NiMn2O8 (P-3, No. 147), 2D sheet, 3 layers thick by LDA+U => net magnetization 0.18 μ_B/atom
TlEr (Pm-3m, No. 221) by GGA-PBEsol => net magnetization 1.21 μ_B/atom